Calculated properties

We ran r2SCAN+rVV10 on Cs8O5N9SeF (space group P1, triclinic) and found that its net spin moment is 0.00 Bohr magnetons per atom. When indium vanadium molybdenum fluoride (InVMoF6) (space group Ima2, orthorhombic) is calculated with r2SCAN (remark: the magnetic order is undecided), the net spin moment is 0.00 Bohr magnetons per atom. When ordered Ba0.5Ca0.5Si2 (space group Pnma, orthorhombic) is calculated with LAK, the net spin moment is 0.00 Bohr magnetons per atom. We ran r2SCAN on Fe3Co3Rh2 (space group Cm) and found that its net spin moment is 2.10 Bohr magnetons per atom. We ran r2SCAN+rVV10 on SeO2 (space group P42/mbc, tetragonal) and found that its net spin moment is 0.00 Bohr magnetons per atom. When chromium tungsten oxide (Cr2WO5) (space group C2/c, monoclinic) is calculated with r2SCAN+U, the net spin moment is 0.00 Bohr magnetons per atom. We ran r2SCAN on intermetallic Nb2PdSn2 (space group C2/m, monoclinic) and found that its net spin moment is 0.00 Bohr magnetons per atom. We ran r2SCAN+rVV10 on chromium copper arsenide (Cr2CuAs2) (space group Cmcm, orthorhombic) and found that its net spin moment is 0.00 Bohr magnetons per atom.